Sc4AgZn5 intermetallic in P4/mmm, #123, (110) facet, thickness t = 6.9 Å / MACE-MPA-0 (machine-learned potential) / surface energy: 1.15 J m-2
MgLa2 in Cmcm, (001) surface, 11.4 Å film / SCAN+rVV10 (remark: doubtful: it includes the strain energy of another functional's geometry) / surface energy: 0.88 J m-2
YNi2Ga intermetallic in R-3m, #166, (11-20) facet, thickness t = 12.3 Å / r²SCAN-L (remark: doubtful: it includes the strain energy of another functional's geometry) / surface energy: 1.53 J m-2
baryte (BaSO4), (001) facet, thickness t = 3.6 Å / DFT-PBEsol / surface energy: 0.37 J m-2
CoNi2Al2 intermetallic in I4/mmm, #139, (001) facet, thickness t = 14.4 Å / DFT-PBEsol / surface energy: 2.55 J m-2
Y3CoTe (yttrium cobalt telluride) in P2_1/m, #11, (110) facet, thickness t = 13.8 Å / DFT-r2SCAN (remark: doubtful: it includes the strain energy of another functional's geometry) / surface energy: 1.16 J m-2
Pt5Zn in P4/mmm, (101) surface, 10.7 Å film / DFT-PBEsol / surface energy: 1.99 J m-2
InAl3P3Sb in R3m, (11-20) surface, 6.1 Å film / optPBE-vdW (remark: doubtful: it includes the strain energy of another functional's geometry) / surface energy: 0.79 J m-2
BeZnSn2As4 in I-4, (100) surface, 11.4 Å film / DFT (LDA) (remark: doubtful: it includes the strain energy of another functional's geometry) / surface energy: 0.96 J m-2
B11 AuTi, (100) facet, thickness t = 9.9 Å / DFT-HSE06 (remark: doubtful: it includes the strain energy of another functional's geometry) / surface energy: 2.01 J m-2
Zr2PdAl3 intermetallic in P6_3/mmc, #194, (10-10) facet, thickness t = 13.9 Å / PET-OMat-S (machine-learned potential) / surface energy: 1.52 J m-2
TaVCrC2 (tantalum vanadium chromium carbide) in R3m, #160, (11-20) facet, thickness t = 7.4 Å / DFT-PBEsol / surface energy: 3.40 J m-2
ordered InAs0.5Sb0.5 in P4/nmm, #129, (100) facet, thickness t = 8.5 Å / DFT-HSE06 (remark: doubtful: it includes the strain energy of another functional's geometry) / surface energy: 0.33 J m-2
MgZn2Al2 in I4/mmm, (100) surface, 11.6 Å film / TM (remark: doubtful: it includes the strain energy of another functional's geometry) / surface energy: 1.27 J m-2
Hg2CdSe2Te in Cmc2_1, #36, (110) facet, thickness t = 13.2 Å / sX-LDA (remark: doubtful: it includes the strain energy of another functional's geometry) / surface energy: 0.28 J m-2
Cs2AgGaCl6 (cesium silver gallium chloride) in Fm-3m, #225, (110) facet, thickness t = 7.2 Å / DFT (LDA) (remark: doubtful: it includes the strain energy of another functional's geometry) / surface energy: 0.27 J m-2